Simulation summary

With r2SCAN+rVV10, we obtain for the etch step *ReF5 + *F → ReF6(g) (the Re is an adatom, and takes F from the terrace) on Re(0001) with 3.8 F/nm² on the terrace (1.05 nm² surface cell) a qTS(F) of the reacting atom (Bader) of -0.67 e.
Calculations on the etch step HF(g) → F (on 1 W) + H (on 2 W) (HF breaking its H-F bond) on bare W(110) (1.13 nm² cell) with r2SCAN+rVV10 yield a qTS(F) of the reacting atom (Bader) of -0.71 e and a qTS(H) of the reacting atom (Bader) of 0.29 e.
With r2SCAN+rVV10, we obtain for the reaction F* + H* → HF (ligand's removal by adsorbed hydrogen; following HF → F* + H*) on clean Mo(110) (1.12 nm² surface cell) a Bader atomic charge Q(F) of the reacting atom in the transition-state structure of -0.70 e and a Bader atomic charge Q(H) of the reacting atom in the transition-state structure of 0.22 e.
With r2SCAN+rVV10, we obtain for the etch step HF(g) → F (on 2 Cu) + H (on 3 Cu) (HF breaking its H-F bond) on clean Cu(110) (1.08 nm² surface cell) a qTS(F) of the reacting atom (Bader) of -0.71 e and a qTS(H) of the reacting atom (Bader) of 0.21 e.
With r2SCAN+rVV10, we obtain for the etch step *PtF2 + *F → PtF3(g) (the Pt is an adatom, and takes F from the terrace) on Pt(111) with 0.9 F per nm² on its terrace (1.07 nm² cell) (remark: its electronic state is in doubt) a qTS(F) of the reacting atom (Bader) of -0.61 e.
Calculations on the etch step *AuF2 + *F → AuF3(g) (the Au is an adatom, and takes F from the terrace) on Au(111) with 7.7 F/nm² on the terrace (1.16 nm² surface cell) with r2SCAN+rVV10 (remark: a structure isn't fully relaxed) yield a qTS(F) of the reacting atom (Bader) of -0.53 e.
Calculations on the ligand transfer F* + Al(C2H5)3 → C2H5* + AlF(C2H5)2, which hands C2H5 to a top Ga atom (originally bonded to 3 F and 2 O) on fluorinated β-Ga2O3(010), with 11.6 F per nm² (1.37 nm² cell) with r2SCAN+rVV10 (remark: the saddle may be that of another motion; the surface is metastable, as it has a lower form) yield a qTS(F) of the reacting atom (Bader) of -0.78 e, a qTS(Al) of the reacting atom (Bader) of 2.37 e and a qTS(C) of the reacting atom (Bader) of -0.30 e.
With r2SCAN+rVV10, we obtain for the etch step HF(g) → F (on 3 Rh) + H (on 3 Rh) (HF breaking its H-F bond) on bare Rh(111) (0.99 nm² cell) (remark: r2SCAN+rVV10's magnetism here may be an artefact) a qTS(F) of the reacting atom (Bader) of -0.62 e and a qTS(H) of the reacting atom (Bader) of 0.23 e.
Calculations on the ligand transfer F* + SOCl2 → Cl* + SOFCl, which hands Cl to a top Zn atom (originally bonded to 4 F and 1 O) on fluorine-passivated wurtzite ZnO(10-10) with 11.9 fluorine atoms per nm² (1.34 nm² surface cell) with r2SCAN+rVV10 (remark: the surface is metastable, as it has a lower form) yield a qTS(F) of the reacting atom (Bader) of -0.68 e, a qTS(S) of the reacting atom (Bader) of 1.93 e and a qTS(Cl) of the reacting atom (Bader) of -0.59 e.